Calculations on Ta2Cr2AlC3 (P63/mmc) (-1% biaxial strain in the (0001) plane) with PBEsol+DMFT yield a largest lasting moment of a d shell in the paramagnet of 0.556 μB, a largest instantaneous moment of a d shell of 1.998 μB and a mass enhancement of the quasiparticles of 1.528.

Calculations on Hf2SnSe6 (hafnium tin selenide) (C2/m) with HSE06 yield a computed smallest direct gap of 1.510 eV.

With SCAN, we obtain for KHgCl3 (potassium mercury chloride) (Pm-3m) (remark: doubtful: it includes the strain energy of another functional's geometry) a formation energy of -1.3 eV/atom. Measurements on KHgCl3 (phase not stated) find a formation enthalpy of -671.1 kJ/mol.

Calculations on BaMgF2 (barium magnesium fluoride) (R-3m) with HSE06 yield a computed band gap of 0.0 eV.

Calculations on Ca2ScRuO6 (calcium scandium ruthenium oxide) (C2/m) with r2SCAN yield a volume of 12 Å³/atom.

With HSE06, we obtain for GePb4S5 (I4) a computed band gap of 1.1 eV.

With r2SCAN, we obtain for TlInP2S6 (P21) (remark: doubtful) a mean electron effective mass of 1.31 m_e.

With r2SCAN, we obtain for SrNbF6 (strontium niobium fluoride) (Fm-3m) a lattice constant a of 8.787 Å, a density of 2.883 g/cm³, a mean distance to the nearest neighbour of 2.035 Å, a shortest distance from F to its first shell of neighbours of 1.981 Å and a longest distance from F to its first shell of neighbours of 1.981 Å.

Calculations on PbPtF6 (lead platinum fluoride) (R-3m) with BEEF-vdW yield a volume of 15 Å³/atom.

Calculations on NS2 (P4_2nm) (pressure: 8 GPa) with PBEsol+D3 yield a computed band gap of 0.8 eV.

Calculations on SrPbHf2O6 (strontium lead hafnium oxide) (Pmma) (Pmma ordering, 33% unlike pairs) with r2SCAN yield a volume of 14 Å³/atom.

With PET-OMat-S (machine-learned potential), we obtain for Rh3NiAl6 (Amm2) a formation energy of -0.8 eV/atom.

Calculations on BeCd3S3Te (Amm2) with r2SCAN yield a computed band gap of 1.5 eV.

Calculations on CdInSbSe (R3m) with PBEsol yield a volume of 32 Å³/atom.

With HSE06, we obtain for ordered Mn8Sn0.5Ge0.5 (C2/m) a computed band gap of 0.0 eV.

Calculations on Fe4O13P5 (P-1) with HSE06 (remark: not the ground state; doubtful: the cells may be in different spin or electronic states, so their differences needn't come from the stated change) yield a computed band gap of 0.6 eV.

Calculations on URuGa5 (P4/mmm) with HSE06 (remark: not the ground state) yield a net magnetic moment of 0.3 μB/atom.

Calculations on GePdSiTi (Pmn2_1) with r2SCAN yield a volume of 15 Å³/atom.

Calculations on ordered Sb2S0.5Se1.5Te (R3m) with r2SCAN+D3(BJ) yield a computed smallest direct gap of 0.484 eV.

Calculations on MgZn3O4 (Pmc21) (+1.5% shear strain between [010] and [001]) with r2SCAN yield a hole mass (harmonic mean over directions) of 0.877 m_e, an energy relative to the unstrained cell of 0.344 meV/atom and a shear stress of 0.625 GPa.

Calculations on the Mo-Ni compound MoNi7 (Fm-3m) ((001)-plane biaxial strain: -3%) with EAM (force field) yield an energy relative to the unstrained cell of 11.72 meV/atom and a mean in-plane stress, positive in tension of -6.026 GPa.

Calculations on BaYCo2O5 (P4/mmm) (spins ferromagnetic) with HSE06 yield a net magnetic moment of 0.8 μB/atom.

Calculations on rhombohedral Lu6MoO12 (R-3) with PET-OMat-S (machine-learned potential) yield an elastic constant C44 of 80.58 GPa, a Poisson's ratio (Hill average) of 0.299, a longitudinal speed of sound in a polycrystal of 5.201 km/s, a transverse speed of sound in a polycrystal of 2.785 km/s and an elastic Debye temperature of 395.8 K.

With HSE06+D3, we obtain for C6H10Cl4N4Pd (P-1) (on the lattice of C6H10Cl4N4Ni) a mean distance to the nearest neighbour of 1.272 Å and a mean distance from the Pd site to its 4 nearest neighbours of 2.299 Å.